According to transition-state theory on r²SCAN+rVV10, the reaction Mo(NMe2)4 → Mo(NMe2)3* + NMe2* (Mo(NMe2)4 = tetrakis(dimethylamido)molybdenum) at a full inhibitor layer of acetylacetone (enol) (bound by Hacac → C5H7O2* + ½ H2; 2.7 per nm²) on clean W(110) surface (1.48 nm² periodic slab, gas held at 10 Pa) (remark: not checked against measurements; a structure isn't fully relaxed; from a constrained structure, not a true saddle; its electronic state is in doubt; the final products' energy is unknown; the inhibitors move aside, over an unknown barrier; with estimated vibrations) has a common logarithm of the net per-site reaction rate in s⁻¹ at 150 °C, competition from other reactions ignored of -67.2, a common logarithm of the net per-site reaction rate in s⁻¹ at 250 °C, competition from other reactions ignored of -55.5 and a common logarithm of the net per-site reaction rate in s⁻¹ at 350 °C, competition from other reactions ignored of -47.6.

At the transition-state theory on optB88-vdW//r²SCAN+rVV10 level, the reaction O-[C4H12NSi]* + MoCl5 → O-MoCl4* + [C4H12NSi]Cl at a full inhibitor layer of bis(dimethylamino)dimethylsilane (bound by SiMe2(NMe2)2 + H* → SiC4H12N* + C2H7N; 2.1 per nm²), less one molecule per cell, on a-SiO2 (4.1 OH/nm²) (1.45 nm² periodic slab, gas held at 10 Pa) (remark: not checked against measurements; one patch of a glass that a learned potential made; the reference layer relaxed to a lower form; the slab has a lower form; with estimated vibrations) shows a common logarithm of the net per-site reaction rate in s⁻¹ at 250 °C, competition from other reactions ignored of -13.1, a common logarithm of the net per-site reaction rate in s⁻¹ at 400 °C, competition from other reactions ignored of -10.3 and a common logarithm of the net per-site reaction rate in s⁻¹ at 550 °C, competition from other reactions ignored of -8.5.

At the transition-state theory on optB88-vdW//r²SCAN+rVV10 level, the reaction [C6H5N]H* + Ru(EtCp)(dmpd) → [C6H5N]Ru(EtCp)* + Hdmpd (Ru(EtCp)(dmpd) = (2,4-dimethylpentadienyl)(ethylcyclopentadienyl)ruthenium) at a full inhibitor layer of aniline (bound by aniline → C6H6N* + ½ H2; 1.9 per nm²) on bare Ru(0001) (1.57 nm² cell, gas at 10 Pa) (remark: not checked against measurements; with estimated vibrations) shows a common logarithm of the net per-site reaction rate in s⁻¹ at 150 °C, competition from other reactions ignored of -10.1, a common logarithm of the net per-site reaction rate in s⁻¹ at 250 °C, competition from other reactions ignored of -8.4 and a common logarithm of the net per-site reaction rate in s⁻¹ at 350 °C, competition from other reactions ignored of -7.2.

According to transition-state theory on HSE06-D3(BJ)//r²SCAN+rVV10, the reaction Mo(CO)6 → MoC6O6(NH2)* (in which the surface's Si-N bond parts, with what it took from the surface in brackets) at a full inhibitor layer of butylamine (bound by BuNH2 → C4H11N*; 1.7 per nm²) on amorphous Si3N4 surface with 4.3 NH2 nm⁻² and 4.3 NH nm⁻² (1.16 nm² periodic slab, gas held at 10 Pa) (remark: not checked against measurements; its edge-sharing tetrahedra may be unusually reactive; one patch of a glass that a learned potential made; the product can fall back, so it assumes a further step that takes 1 s; the slab has a lower form; with estimated vibrations) has a common logarithm of the net per-site reaction rate in s⁻¹ at 150 °C, competition from other reactions ignored of -7.5, a common logarithm of the net per-site reaction rate in s⁻¹ at 250 °C, competition from other reactions ignored of -6.8 and a common logarithm of the net per-site reaction rate in s⁻¹ at 350 °C, competition from other reactions ignored of -7.5.

At the transition-state theory on rev-vdW-DF2//r²SCAN+rVV10 level, the reaction [C6H6N]* + RuCp2 → C5H5* + [C6H6N]Ru(C5H5) (RuCp2 = bis(cyclopentadienyl)ruthenium) at a full inhibitor layer of aniline (bound by aniline → C6H6N* + ½ H2; 5.4 per nm²) on clean Cu(111) surface (1.48 nm² periodic slab, gas held at 10 Pa) (remark: not checked against measurements; a higher saddle may lie on the way; a surface atom is drawn up, over an unknown barrier; an inhibitor lifts off the surface, over an unknown barrier; from a constrained structure, not a true saddle; includes a rearrangement of the surface; the products lie above the transition state; the top may be a constrained point on the way into the layer; with estimated vibrations) shows a common logarithm of the net per-site reaction rate in s⁻¹ at 150 °C, competition from other reactions ignored of -35.2, a common logarithm of the net per-site reaction rate in s⁻¹ at 250 °C, competition from other reactions ignored of -28.4 and a common logarithm of the net per-site reaction rate in s⁻¹ at 350 °C, competition from other reactions ignored of -23.8.

At the transition-state theory on optB88-vdW//r²SCAN+rVV10 level, the reaction [C4H10N]* + MoCl5 → Cl* + [C4H10N]MoCl4* at a full inhibitor layer of butylamine (bound by BuNH2 → C4H10N* + ½ H2; 5.9 per nm²), less one molecule per cell, on clean Mo(110) surface (1.54 nm² periodic slab, gas held at 10 Pa) (remark: not checked against measurements; from a constrained structure, not a true saddle; its electronic state is in doubt; the adsorbed precursor is ionized, so this holds only at about one per cell; the top may be a constrained point on the way into the layer; with estimated vibrations) shows a common logarithm of the net per-site reaction rate in s⁻¹ at 250 °C, competition from other reactions ignored of 4.1, a common logarithm of the net per-site reaction rate in s⁻¹ at 400 °C, competition from other reactions ignored of 4.1 and a common logarithm of the net per-site reaction rate in s⁻¹ at 550 °C, competition from other reactions ignored of 4.0.

According to transition-state theory on rev-vdW-DF2//r²SCAN+rVV10, the reaction O-[C3H7Cl2Si]* + MoCl5 → O-MoCl4* + [C3H7Cl2Si]Cl at a full inhibitor layer of trichloro(propyl)silane (bound by Si(nPr)Cl3 + H* → SiC3H7Cl2* + HCl; 2.7 per nm²), less one molecule per cell, on a-Al2O3 (7.2 OH/nm²) (1.11 nm² periodic slab, gas held at 10 Pa) (remark: not checked against measurements; an unconfirmed saddle; one patch of a glass that a learned potential made; the slab has a lower form; with estimated vibrations) has a common logarithm of the net per-site reaction rate in s⁻¹ at 250 °C, competition from other reactions ignored of -5.1, a common logarithm of the net per-site reaction rate in s⁻¹ at 400 °C, competition from other reactions ignored of -4.3 and a common logarithm of the net per-site reaction rate in s⁻¹ at 550 °C, competition from other reactions ignored of -3.7.

At the transition-state theory on HSE06-D3(BJ)//r²SCAN+rVV10 level, the reaction O-H* + Hf(NMe2)4 → O-Hf(NMe2)3* + HNMe2 (Hf(NMe2)4 = tetrakis(dimethylamido)hafnium) at a full inhibitor layer of hexamethyldisilazane (bound by SiMe3(NHSiMe3) + H* → SiC3H9* + SiC3H11N; 2.5 per nm²), less one molecule per cell, on a-HfO2 (6.7 OH/nm²) (1.19 nm² periodic slab, gas held at 10 Pa) (remark: not checked against measurements; from a constrained structure, not a true saddle; one patch of a glass that a learned potential made; the separated products may be too high; the top may be a constrained point on the way into the layer; with estimated vibrations) shows a common logarithm of the net per-site reaction rate in s⁻¹ at 150 °C, competition from other reactions ignored of 4.1, a common logarithm of the net per-site reaction rate in s⁻¹ at 250 °C, competition from other reactions ignored of 4.1 and a common logarithm of the net per-site reaction rate in s⁻¹ at 350 °C, competition from other reactions ignored of 3.5.